Calculated properties

the gas-phase dissociative ionization e⁻ + GeH3F → GeH3⁺ + F + 2 e⁻ | PBE0-D3(BJ)//ωB97X-D3(BJ) (remark: not checked against measurements) | thermodynamic threshold (T = 0 K) 13.20 eV
the gas-phase ion-pair formation e⁻ + Mo(CO)2(CNMe) → Mo(CO)(CNMe)⁻ + CO⁺ + e⁻, CNMe: methyl isocyanide | r²SCAN-D4//ωB97X-D3(BJ) (remark: not checked against measurements) | thermodynamic threshold (T = 0 K) 15.35 eV
CH3C(O)2CHC(CH3)O* + O* → CH3C(O)2CHC(CH2)O* + OH* on Mo(110) | rev-vdW-DF2 (remark: the barrier may be too low, as DFT didn't follow the whole path) | stretched C-H bond length in the TS geometry (bond breaking) 1.51 angstrom | d_TS(H-O), forming bond 1.15 angstrom | ν‡ (magnitude of the imaginary frequency, fixed slab) 1065 1/cm | q_Bader(ads) at the TS -2.87 e | zero-point energy correction to the forward activation energy -0.10 eV
F2 adsorbate on a clean TiO2(101) substrate (anatase phase), coverage 0.86 per nm², reacted: split into 2 × F (on Ti), 1 F-F bond opened | RPBE-D3//r²SCAN+rVV10 (remark: not checked against measurements; other products may be lower) | energy of reactive adsorption from the gas phase, negative for exothermic adsorption -2.77 eV
amorphous InGaZnO4 of low density (4.75 g/cm³), O atom (bonded to 2 In, 1 Ga and 1 Zn; 3.43 Å from the defect) at an O vacancy holding one H (charge -1; as H on metal; the missing O was bonded to 3 In; nearest metals In at 1.6 Å, In at 1.9 Å, In at 2.1 Å, Zn at 3.0 Å and Zn at 3.3 Å) | LAK on r²SCAN geometries (remark: such values missed their lab check; a learned potential made the glass; it may ionize in a larger cell; metals trap two of the electrons, and in HSE06 such forms are almost never as stable as charge +1) | electric quadrupole coupling constant C_Q of the O-17 nucleus -2.34 MHz
gas-phase reaction Mg(acac)2(OH2) → Mg(acac)2 + H2O, acac: acetylacetonato | PBE0-D3(BJ) (remark: not checked against measurements) | reaction enthalpy for bond cleavage at 298 K 38.1 kJ/mol | ΔrS(298 K, 1 bar) 117 J/(mol K)
ferroelectric LiTaO3 [R3c, No. 161], interstitial B (B_i) | hybrid DFT (HSE06) (remark: a lower state may be missing; this method missed its lab check) | highest thermodynamically stable charge state 3 e | lowest stable net charge -1 e
the gas-phase reaction BI2 → BI + I | PBE0-D3(BJ) | B-L bond length in the reactant (L = leaving ligand, bound through I) 2.087 angstrom | sum of Wiberg-Mayer bond orders to the leaving ligand 1.43 | inverse compliance constant of the breaking bond 234 N/m | net charge on the dissociating ligand in the undissociated reactant from Bader analysis -0.22 e | vertical electronic dissociation energy (unrelaxed fragments) 269 kJ/mol